Compound; System; Method; Remark; Result
polar o-phase (Pca21) Hf₀.₅Zr₀.₅O₂ (001) film with 6 layers of metal ions and vacuum on both sides; [001] polar axis, Hf and Zr on alternating atomic planes, adsorption of 1 H₂O per face plus transfer of 1 H⁺ from the positive to the negative face in each 26 Å² cell; r²SCAN+rVV10; not checked against measurements; "polar displacement at the film centre normalised to bulk, projected on the bulk polarisation direction 109 %; magnitude of the cation off-centring relative to the anions, parallel to the surface, at the centre of the film 0.012 Å; out-of-plane cation displacement relative to the anions at the slab centre (towards the positive face) 0.315 Å"
HF₂⁻ attack on cluster-modeled low-k organosilicate (Si(OSiH₃)(CH₃)₂-OSiH₃) in water with Si-O bond rupture; 3 added explicit waters, c(etchant) = 1 mol/L, along the associative path; PBE0-D3(BJ)/SMD//B3LYP-D4; this method missed its lab check; "G_rel of the reactant complex (RC) at 25 °C, with the infinitely separated reactants set to zero 32.5 kJ mol⁻¹; activation free energy from the separated reactants to the first transition state (Si–F bond formation) at 25 °C 86.8 kJ mol⁻¹; Gibbs free energy of the intermediate (adduct) relative to the separated reactants at 25 °C 66.0 kJ mol⁻¹; Gibbs free energy of TS2 (Si–O bond cleavage with H transfer) relative to the separated reactants at 25 °C 78.6 kJ mol⁻¹; G(product complex) − G(separated reactants) at 25 °C 35.8 kJ mol⁻¹"
a-InGaZnO₄ (cooling rate 3 K/ps); "In atom (bonded to 6 O; to 5 O without the defect; 2.88 Å from the defect) at interstitial H (charge -1; as a hydroxyl; nearest metals Ga at 2.4 Å, Zn at 2.6 Å, Ga at 2.6 Å, In at 2.7 Å and In at 2.9 Å)"; LAK on r²SCAN geometries; "such values missed their lab check, which had only other elements; a learned potential made the glass; metals trap two of the electrons, and in HSE06 such forms are almost never as stable as charge +1; includes a lasting rearrangement of the glass; the sign means little, as η is near 1"; ¹¹⁵In quadrupolar coupling constant C_Q 81 MHz
a shorted capacitor of wurtzite Al0.67Sc0.33N (0001) between Pt(111) electrodes; 8 cation planes thick, ordered alloy with zigzag chains of the rarer cation, fcc Pt strained to fit the film, abrupt single-domain model, with Si in place of all the outermost cations at its top interface, polarized away from the top interface; TASK on r²SCAN+rVV10 geometries; the same calculation in HSE06 missed its lab check; "Schottky barrier for electrons ΦBn (P away from the contact) 2.24 eV; electron injection barrier at the electrode to which the polarization points 2.62 eV; φBp at the interface where P points from the electrode into the film 1.59 eV; p-type Schottky barrier with polarisation pointing towards the interface 1.21 eV"
amorphous In-Zn-O with In:Zn = 1:3; O atom (bonded to 1 In and 3 Zn at 1.94 to 2.20 Å), defect-free, melt-quenched sample 2; LAK on r²SCAN geometries; "such values missed their lab check; a learned potential made the glass"; ¹⁷O quadrupole coupling constant (C_Q) 1.53 MHz
dmap adsorbed on Al-terminated θ-CuAl2(001); dmap: 1-dimethylamino-2-propoxide; rev-vdW-DF2; -; "minimum bond length from adsorbed-species oxygen to surface aluminum 1.86 Å; minimum bond length from adsorbed-species nitrogen to surface aluminum 2.21 Å; adsorbate C–C bond length 1.52 Å; intramolecular C–O bond length of the adsorbed species 1.45 Å; longest C-N bond length in the adsorbate 1.49 Å"
CH₃N(CH₃)CHO/Cu(111) adsorption system; -; detailed balance with unit sticking on rev-vdW-DF2; this method missed its lab check on binding energies; "log10 of the rate constant for desorption in s⁻¹ at 200 °C 10.5; log10 of the rate constant for desorption in s⁻¹ at 300 °C 11.5; log10 of the rate constant for desorption in s⁻¹ at 400 °C 12.1"
bare NiSi(010), in the setting Pnma, whose b is the shortest axis; "surface Ni atom (bonded to 4 Si, and to 2 C of the adsorbate; 0.2 Å above the adsorbate-free surface's top heavy atom) beside intact adsorbed acetylacetone (enol), coverage 0.89 per nm²"; r²SCAN+rVV10; "the thin slab distorts; the surface is metastable, as it has a lower form"; "minimum Ni–Si bond length 2.27 Å; longest Ni-Si bond distance 2.34 Å; shortest surface–adsorbate Ni–C distance 2.16 Å; largest Ni(surface)–C(adsorbate) bond distance 2.38 Å"
diamond cubic Si; Al–Co complex (Al_Si–Coᵢ), charge 0, spin 1, about C3v symmetry, nucleus: Co with 1 Al at 2.42 Å and 9 Si at 2.47 to 2.77 Å, part of the defect and with the most spin; PBEsol on HSE06 geometries; not checked against measurements; ⁵⁹Co nuclear quadrupole coupling constant 17.2 MHz
interstitial H in a stack of amorphous ZrO₂ sandwiched between TiN(001) electrodes; interface #1, 1.8 Å from the electrode's outermost atomic layer, 8.6×10¹³/cm²; LAK; "one site in one model; not checked against measurements"; defect formation energy at the electrode Fermi level, referenced to H₂ molecules -0.80 eV
Al₃Ti thermal ALD with alternating TiF₄ and Al(C₂H₅)₃ pulses, TiF₄ first, on Al-terminated Al₃Ti(110); doses: 10 Pa for 2 s then 100 Pa for 10 s, with 5 s purges; a mean-field microkinetic model on RPBE//rev-vdW-DF2 (worse than guessing on published processes); "this model missed its lab check; saturation is unsure, as dense layers rebuild the surface; etching; that may be false, as this functional puts deposition too far uphill; etching may be this functional's error"; "net per-cycle Al growth at 300 °C -3.1 atoms/nm²; net per-cycle Ti growth at 300 °C -1.0 atoms/nm²"
1st TS of Si-N scission in SiBN wet etching (etchant HF, water solvent, cluster model Si(OH)₃-NHBH₂); "3 further explicit waters, etchant at 1 mol/L, associative path; at this point: Si-F forms and H transfer"; B3LYP-D4/C-PCM; -; "distance between the central Si and the leaving N 1.746 Å; magnitude of the imaginary frequency ν‡ 188 cm⁻¹; silicon–fluorine separation along the forming bond 2.191 Å; bond angle between the attacking and departing groups 81 degrees"
reaction Mo((CH3)3CN)2(N(CH3)2)2* → Mo((CH3)3CN)(N(CH3)2)2* + (CH3)3CN* on Mo(111); -; r²SCAN+rVV10//rev-vdW-DF2; this method puts whole depositions too far uphill; reaction energy E_rxn, non-interacting separate adsorbates -1.60 eV
gas-phase reaction Ti(NMe2)3(NEt2) → Ti(NHEt)(NMe2)3 + C2H4; -; r²SCAN-D4//PBE0-D3(BJ); not checked against measurements; reaction enthalpy ΔHr at T = 298 K 82.7 kJ mol⁻¹
HfO₂ in the tetragonal P42/nmc phase with 6.25% barium and 6.25% molybdenum substitution on the cation sublattice; zero stress, one Hf₂₈Ba₂Mo₂O₆₄ special quasirandom structure (SQS); DFT (PBEsol); "the same calculation in r2SCAN+rVV10 missed its lab check; the tetragonal cell is distorted, and is tetragonal only on average"; "average low-frequency dielectric constant at constant strain 36.3; lowest eigenvalue of the clamped static dielectric tensor 24.3; middle principal static relative permittivity at fixed strain 37.9; highest principal component of the static clamped-strain permittivity 46.6"
amorphous Ga2O3; "O atom (neighbours Ga at 1.82 Å (which has 4 O), Ga at 1.89 Å (4 O), Ga at 2.11 Å (5 O); 2.31 Å from the defect) at an O vacancy (charge +2; the missing O was bonded to 4 Ga; nearest metals Ga at 2.1 Å, Ga at 2.2 Å, Ga at 2.3 Å, Ga at 2.4 Å and Ga at 3.3 Å)"; r²SCAN with a full core hole; "such values missed their lab check; a learned potential made the glass"; "oxygen K-edge absorption threshold shift ΔE relative to the same atom in the absence of the defect 0.09 eV; shift in the center of gravity of the O K-edge absorption relative to the same atom without the defect -0.51 eV"
amorphous hydrogenated silicon carbide (a-SiC:H) containing 42 at.% hydrogen (Si₄₀C₄₄H₆₀ model); reaction Si-H + HF → Si-F + H2 of one molecule with one Si-H bond, at one 1.51 Å bond picked as typical, with the attacked Si bonded to 1 H and 3 C, and the leaving H to 1 Si, at the transition state; r²SCAN+rVV10; the glass is a bond-switching model; "imag. freq. (rest of host fixed) 591 cm⁻¹; separation between the Si under attack and the departing H 1.82 Å; Si–F distance (attacked atom to the molecule's F) 2.31 Å; distance between the F of the molecule and the transferred H 1.21 Å; distance d between the departing hydrogen and the hydrogen being transferred 0.93 Å"
the aqueous cleavage of the Si-Si bond of Si(SiH3)(PH2)(OH)-SiH3 (a cluster model of silicon with phosphorus) by HF; 3 further explicit waters, etchant at 1 mol/L, an alternative to the lowest path found, associative path; r²SCAN-D4/SMD//B3LYP-D4; this method missed its lab check; effective activation Gibbs energy at 25 °C (maximum rise above the lowest preceding minimum, reactants included) 94.9 kJ mol⁻¹
amorphous In-Ga oxide (In:Ga = 3:1); "O atom (bonded to 3 In and 1 Ga; 2.52 Å from the defect) at interstitial H (charge -1; as a hydroxyl; nearest metals Ga at 2.5 Å, Ga at 2.5 Å, In at 2.5 Å, In at 2.6 Å and In at 2.7 Å)"; r2SCAN meta-GGA; "such values missed their lab check; a learned potential made the glass; metals trap two of the electrons, and in HSE06 such forms are almost never as stable as charge +1"; "¹⁷O quadrupole coupling constant (C_Q) -2.09 MHz; η (EFG) 0.71"
clean α-Al₂O₃(0001); "C atom (in CH3In; bonded to 3 H and In) of reacted InMe3 (split into CH3In (on O) and 2 × CH3 (on Al)), θ = 0.73 nm⁻²"; r²SCAN ΔSCF on r²SCAN+rVV10 geometries; "its lab check passed, but had no case like this; other products may be lower"; binding energy Eb of the carbon 1s level with respect to the vacuum level of the surface without adsorbates (calibrated to one measured line) 289.21 eV
tetragonal (P4mm) PbTiO₃(001) sandwiched between RuO₂-terminated SrRuO₃(001) electrodes under short-circuit conditions; 17 cation planes thick, ending in PbO, cubic perovskite SrRuO3 strained to fit the film, abrupt single-domain model, with Sr in place of all the outermost cations at its top interface, polarized toward the top interface, planes counted from the interface that the polarization points away from; r²SCAN+rVV10; not checked against measurements; "avg. cation Bader charge, cation plane no. 7 1.44 e; avg. cation Bader charge, cation plane no. 8 2.32 e; avg. cation Bader charge, cation plane no. 9 1.44 e; avg. cation Bader charge, cation plane no. 10 2.32 e; avg. cation Bader charge, cation plane no. 11 1.44 e; avg. cation Bader charge, cation plane no. 12 2.32 e"
freestanding 1T-SnS₂ monolayer with one Pd adatom; -; dielectric-dependent range-separated hybrid r²SCAN; such values missed their lab check; "ε(1+/2+) − Ev 0.79 eV; Ec − ε(1+/2+) 2.79 eV; (+2/+1) charge transition level relative to the vacuum level -7.23 eV; ε(0/1+) − Ev 1.43 eV; donor ionization energy (0/1+) 2.15 eV; (+1/0) charge transition level relative to the vacuum level -6.59 eV"
non-crystalline In–Ga–Zn oxide with [In]:[Ga]:[Zn] = 1:1:2; O atom (bonded to 4 Zn at 1.94 to 2.01 Å), defect-free, melt-quenched sample 3; r²SCAN with semicore states; "such values missed their lab check; a learned potential made the glass; the sign means little, as η is near 1"; ¹⁷O quadrupole coupling constant (C_Q) -1.74 MHz
P42/nmc tetragonal Hf₀.₅Zr₀.₅O₂, Sr on 6.25% of cation sites, compensating O vacancies on 3.12% of O sites; zero stress, one Hf₁₅Zr₁₅Sr₂O₆₂ special quasirandom structure (SQS); HSE06 hybrid DFT; "not checked against measurements; the tetragonal cell is distorted, and is tetragonal only on average"; mean high-frequency relative permittivity 4.46